We ran PET-OMat-S (machine-learned potential) on Fe12GaGe3 (Imm2) and found that its polycrystalline transverse sound velocity is 2.828 km s⁻¹ and its Debye temperature from elastic wave velocities is 409.4 K.
When Ag2InGaGeO6 (C2) is calculated with DFT (r2SCAN), the polycrystalline transverse sound velocity is 2.293 km s⁻¹ and the Debye temperature from elastic wave velocities is 321.7 K.
When Cu2Ga6AsP3Te4 (Fmm2) is calculated with PET-MAD-S 1.6+D3(BJ) (machine-learned potential), the polycrystalline transverse sound velocity is 2.566 km s⁻¹ and the Debye temperature from elastic wave velocities is 296.5 K.
When Ti2Co3NiAl10 (Amm2) is calculated with EAM (force field) (remark: doubtful: it relaxed to a cell whose proportions differ from the given one's by over 8%), the polycrystalline transverse sound velocity is 2.950 km s⁻¹ and the Debye temperature from elastic wave velocities is 394.3 K.
We ran MACE-MPA-0 (machine-learned potential) on Mn2CoNi12 (C2/m) and found that its polycrystalline transverse sound velocity is 3.155 km s⁻¹ and its Debye temperature from elastic wave velocities is 469.6 K.
We ran DFT (r2SCAN) on FeCo5Ga4 (P4/mmm) (remark: doubtful) and found that its polycrystalline transverse sound velocity is 3.184 km s⁻¹ and its Debye temperature from elastic wave velocities is 467.2 K.
When Hf3Sc3Ru4Ni2 (I4/mmm) is calculated with MACE-MPA-0 (machine-learned potential), the polycrystalline transverse sound velocity is 2.704 km s⁻¹ and the Debye temperature from elastic wave velocities is 352.5 K.
When ordered CoSi0.5Ge1.5 (Pn-3m) is calculated with PET-OMat-S (machine-learned potential), the polycrystalline transverse sound velocity is 2.578 km s⁻¹ and the Debye temperature from elastic wave velocities is 352.9 K.
When ordered TaPtSi0.25Ge0.75 (Cm) is calculated with MACE-MPA-0 (machine-learned potential), the polycrystalline transverse sound velocity is 1.856 km s⁻¹ and the Debye temperature from elastic wave velocities is 244.1 K.
When SnZr2STe4Se (Cm) is calculated with DFT (PBEsol), the polycrystalline transverse sound velocity is 1.406 km s⁻¹ and the Debye temperature from elastic wave velocities is 153.9 K.
We ran PET-OMat-S (machine-learned potential) on Y6Ir3Co2NiZn3 (Imm2) and found that its polycrystalline transverse sound velocity is 1.984 km s⁻¹ and its Debye temperature from elastic wave velocities is 247.1 K.
When ordered Mg0.5Cd0.5SnO3 (R3) is calculated with SevenNet-0 (machine-learned potential), the polycrystalline transverse sound velocity is 2.855 km s⁻¹ and the Debye temperature from elastic wave velocities is 409.6 K.
We ran PET-OMat-S (machine-learned potential) on Zr3Ta3Ir2 (R32) and found that its polycrystalline transverse sound velocity is 2.126 km s⁻¹ and its Debye temperature from elastic wave velocities is 268.7 K.